Calculated properties

According to PBE0-D3(BJ)//ωB97X-D3(BJ), the gas-phase dissociative ionization e⁻ + HtBu-amd → tBu-amd + H⁺ + 2 e⁻ (parent molecule: N,N'-di-tert-butylacetamidine) has a thermodynamic threshold (T = 0 K) of 17.69 eV.